Simulation summary

A sheet of NbWTe4 was studied in PET-MAD-S 1.6 (machine-learned potential) (remark: doubtful: the cell and its end members may not have kept one structure), where its energy of mixing from WTe2 and NbTe2 as such sheets equals -14.97 meV/atom.